Calculated properties

According to r2SCAN, for the best-conducting or the mean polarisation, Hf4MnN2 (Cmcm, #63) (remark: above a zero of ε1 at 1.08 eV that is too damped to count) has an energy of the lowest plasmon for the best-conducting or the mean polarisation of 18.63 eV. At the r2SCAN, for the best-conducting or the mean polarisation level, TiW3 (Immm) (remark: above a zero of ε1 at 2.60 eV that is too damped to count) shows an energy of the lowest plasmon for the best-conducting or the mean polarisation of 15.51 eV. At the r2SCAN, for the best-conducting or the mean polarisation level, Ca2Cu7 (R-3m, #166) shows an energy of the lowest plasmon for the best-conducting or the mean polarisation of 8.26 eV. According to r2SCAN, for the best-conducting or the mean polarisation, Rh5Cu (P4/mmm, #123) has an energy of the lowest plasmon for the best-conducting or the mean polarisation of 9.12 eV. At the r2SCAN, for the best-conducting or the mean polarisation level, 2H-TaS2 (P63/mmc) (wavelength: 500, thickness: 10) shows an energy of the lowest plasmon for the best-conducting or the mean polarisation of 1.12 eV. At the r2SCAN, for the best-conducting or the mean polarisation level, La2NF (R-3m, #166) shows an energy of the lowest plasmon for the best-conducting or the mean polarisation of 2.68 eV. According to r2SCAN+rVV10, for the best-conducting or the mean polarisation, Ti4NiBi2 (I4/mcm, #140) has an energy of the lowest plasmon for the best-conducting or the mean polarisation of 16.84 eV. According to r2SCAN, for the best-conducting or the mean polarisation, Sc2HfSe4 (Cmmm, #65) (remark: above a zero of ε1 at 1.69 eV that is too damped to count) has an energy of the lowest plasmon for the best-conducting or the mean polarisation of 10.96 eV. According to r2SCAN, for the best-conducting or the mean polarisation, tau-MnAl (remark: above a zero of ε1 at 2.15 eV that is too damped to count) has an energy of the lowest plasmon for the best-conducting or the mean polarisation of 17.49 eV. At the PBEsol, for the best-conducting or the mean polarisation level, ZrMo7 (P4/mmm, #123) (wavelength: 633, thickness: 10) shows an energy of the lowest plasmon for the best-conducting or the mean polarisation of 10.76 eV. According to r2SCAN, for the best-conducting or the mean polarisation, SrNi2Al5 (Immm) (remark: above a zero of ε1 at 1.89 eV that is too damped to count) has an energy of the lowest plasmon for the best-conducting or the mean polarisation of 14.36 eV. According to r2SCAN+D4, for the best-conducting or the mean polarisation, Zr3Se (P42/n, #86) (remark: above a zero of ε1 at 1.00 eV that is too damped to count) has an energy of the lowest plasmon for the best-conducting or the mean polarisation of 18.66 eV.